| compound | symmetry | case | theory | remark | result |
|---|---|---|---|---|---|
| CuPt-ordered In$_{0.5}$Ga$_{0.5}$Sb | - | under 2 GPa pressure | LDA | - | lowest ω$_{opt}$(Γ) (< 0 if imaginary) 32.69 1/cm |
| ordered Ba$_{0.5}$Sr$_{0.5}$PbO$_3$ | Pmma | Pmma-type order, 33% pairs of dissimilar atoms | HSE06@PBE | - | calculated bandgap 0.80 eV |
| Pt$_4$Tl$_2$Bi$_3$Br$_3$ | - | atomically thin sheet, keeping the Pt$_4$Tl$_2$Bi$_3$I$_3$ lattice | HSE06@PBE | doubtful | VBM depth below vacuum 5.54 eV |
| Sr2BiTaO6 | P4/mmm | - | PBE | - | volume 15.7 Å³ per atom |